compound	case	theory	remark	net growth per cycle (GPC) of W at 100 °C [atoms/nm²]	net growth per cycle (GPC) of W at 200 °C [atoms/nm²]	net growth per cycle (GPC) of W at 300 °C [atoms/nm²]	net growth per cycle (GPC) of W at 400 °C [atoms/nm²]
three-reactant thermal ALD of tungsten on the W(110) facet, with a WO2Cl2 dose, then a NH3 dose, then a H2 dose	doses: 10 Pa for 2 s then 100 Pa for 10 s then 100 Pa for 10 s, with 5 s purges	a mean-field microkinetic model on r2SCAN+rVV10//rev-vdW-DF2 (worse than guessing on published processes)	this model missed its lab check; saturation is unsure, as dense layers rebuild the surface; no growth of W; that may be false, as this functional puts deposition too far uphill	0.00	0.00	0.00	0.00